DFT results

With LDA, we obtain for YScInN3 in P3m1, no. 156 (under biaxial strain of -3% in the (0001) plane, other dimensions fixed) a strain energy of 36.89 meV/atom and a direction-averaged in-plane stress σ_ip (positive for tension) of -17.07 GPa.

Calculations on NbRuCu4 in F-43m, no. 216 with MACE-MPA-0 (machine-learned potential) yield a formation energy of 0.00 eV atom⁻¹.

Calculations on Sn8PbSi in I-4, no. 82 (lattice parameters set to Sn8GeSi values) with PET-OMAD-S (machine-learned potential) (remark: without LO-TO splitting) yield a maximum zone-center phonon frequency (no LO-TO splitting) of 330 1/cm.

With HSE06+D3(BJ), we obtain for Re3S3Se2Te in Cm, no. 8 a calculated bandgap of 0.00 eV.

Calculations on MgCuZn2 in I-4m2 with PBEsol yield an elastic stiffness coefficient c13 of 84.95 GPa, an elastic stiffness coefficient c33 of 84.52 GPa, an elastic stiffness coefficient c44 of 56.26 GPa, an orientationally averaged unscreened plasma frequency of 8.141 eV, an intraband plasma frequency ω_p (E ∥ ab) of 8.009 eV and an intraband plasma frequency ω_p (E ∥ c) of 8.398 eV.

Calculations on PGaSO6 in P312 with r²SCAN+D3(BJ) yield a calculated lowest direct bandgap of 1.212 eV.

Calculations on Ti2MoCu in Fm-3m with optB88-vdW+SOC yield an electronic DOS in a window of about ±0.2 eV centered on the Fermi energy of 0.805 states/eV per atom.

With PET-OMat-S (machine-learned potential), we obtain for LiScSn2O6 in R3 (-2.4% uniaxial strain along [0001]) (remark: without LO-TO splitting) a maximum zone-center phonon frequency (no LO-TO splitting) of 655 1/cm.

With r2SCAN, we obtain for tantalum arsenide (TaAs) in Immm, no. 71 (lattice parameters set to TaSi values) a mean NN distance of 2.511 Å and an average of the 8 shortest interatomic distances from the As site of 2.595 Å.

Calculations on Ba5Bi2O2 in P4/mmm, no. 123 with HISS+SOC yield a volume per atom of 34.1 Å^3/atom.

Calculations on RbAgS in P-6m2, no. 187 with RPA@r²SCAN yield a formation energy of -0.81 eV atom⁻¹.

With HSE06, we obtain for Ga3BP4 in R3m, no. 160 (under an applied pressure of 5 GPa) a calculated bandgap of 1.55 eV.

Calculations on Ti2Sn in I4/mmm, no. 139 with PBEsol yield a theoretical density of 6.680 g/cm³, a mean NN distance of 2.841 Å, a cell parameter a of 3.443 Å, a cell length c of 8.991 Å and an average of the 14 shortest interatomic distances from the Ti site of 3.043 Å.

With DD-RSH-CAM, we obtain for YSH in P6_3/mmc, no. 194 (lattice parameters set to YSeH values) a calculated lowest direct bandgap of 3.265 eV.

Calculations on HfZrN2O in I4mm (at 9 GPa) with r2SCAN yield a volume change of -4.957 %.

Calculations on Ta4CO in C2/m with HISS yield an electronic DOS in a window of about ±0.2 eV centered on the Fermi energy of 0.331 states/eV per atom.

With PBEsol0, we obtain for NaNbO2 in P6_3/mmc, no. 194 a calculated bandgap of 2.90 eV.

With HSE06, we obtain for ordered Ga0.5Al0.5N in R3m, no. 160 a lowest zone-centre optic mode frequency (negative when imaginary) of 118.7 1/cm.

Calculations on Ag2Hf2NbPO10 in C2 with MACE-MPA-0 (machine-learned potential) (remark: doubtful: the cell and its end members may not have kept one structure) yield an energy relative to the composition-weighted average of AgHfPO5 and AgHfNbO5 in their C2/c forms of 11.76 meV/atom.

With HSE06, we obtain for Si3Ge2Sn in I-4m2, no. 119 (uniaxial strain ε = -1.2% along [001]) a volume per atom of 22.9 Å^3/atom.

Calculations on Fe3Rh4Ge in P4/mmm, no. 123 (under an applied pressure of 8 GPa) with HSE06 (remark: without LO-TO splitting) yield a maximum zone-center phonon frequency (no LO-TO splitting) of 298 1/cm.

With SevenNet-l3i5 (machine-learned potential), we obtain for Sc2AlN3 in Immm, no. 71 (uniaxial strain ε = +3.6% along [010]) a volume per atom of 10.8 Å^3/atom.

Calculations on RbNa2Sc3S6 in Cm, no. 8 (lattice parameters set to RbNa2Sc3Se6 values) with HSE12 (remark: doubtful: a control may not isolate what it is meant to, or may not be quite as described) yield a calculated bandgap of 3.55 eV.

With MS1, we obtain for Fr2NbOF5 in I4mm, no. 107 (uniaxial strain ε = -4.5% along [100]) a calculated lowest direct bandgap of 4.901 eV.